Computed values

HSE run on KNaBa2Br6 (#146), +1.5% (0001) biaxial strain finished: computed band gap = 5.59 eV
HSE run on LiRu (#187) finished: density of states within about 0.2 eV of the Fermi level = 0.641 states/eV per atom, mean Fermi velocity = 6.853 10⁵ m/s
optB86b-vdW run on La2PtCuP2 (#187) finished: density of states within about 0.2 eV of the Fermi level = 0.824 states/eV per atom
HISS run on ErCu4Zn (F-43m), on the lattice of ScCu4Zn finished: net moment = 0.51 μB per atom
HSE run on La2CoGe (#160), constrained to the La2CoSi lattice finished: density of states within about 0.2 eV of the Fermi level = 0.600 states/eV per atom, mean Fermi velocity = 3.100 10⁵ m/s
PET-MAD-S 1.6 (machine-learned potential) run on KSrHgP (F-43m) (remark: without LO-TO splitting) finished: top optical phonon = 161 cm⁻¹
r²SCAN run on MgZn5O6 (#156) finished: energy of formation = -1.84 eV per atom
HSE run on MgCd4S2Se3 (#160), uniaxial strain ε = -4.5% along [0001] finished: volume = 26.5 Å³ per atom
HSE run on SrIn2Ag3 (#191) (remark: doubtful: it includes the strain energy of another functional's geometry) finished: energy of formation = -0.24 eV per atom
PET-OMAD-S (machine-learned potential) run on ZrAuAl (#216) finished: lowest optical phonon at the zone centre (negative if imaginary) = 194.0 cm⁻¹
GGA-PBEsol run on KLiO (Cmce), +0.75% shear strain between [100] and [010] (remark: without LO-TO splitting) finished: top optical phonon = 673 cm⁻¹
HISS run on Ti3InN (#221) finished: computed band gap = 0.00 eV